crystal; case; theory; remark; initial-state ΔBE(In 1s) vs. the In mean in the defect-free film [eV]; initial-state chemical shift of the In 1s XPS binding energy from the same atom's defect-free value [eV]
amorphous InGaZnO4 generated with a cooling rate of 270 K/ps; "In atom (neighbours O at 2.11, 2.19, 2.21, 2.23 and 2.41 Å; H at 1.76 Å; nearest metal Ga at 3.01 Å; 1.76 Å from the defect) at interstitial H (charge -1; as H on metal; nearest metals In at 1.8 Å, In at 2.8 Å, Zn at 3.1 Å, Ga at 3.1 Å and Zn at 3.3 Å)"; r2SCAN; "not checked against measurements; a learned potential made the glass; usually not the lowest form at this charge; without the cell's charged background, about 0.2 eV higher per unit of positive charge; with the core hole its sign may differ"; -0.59; -0.48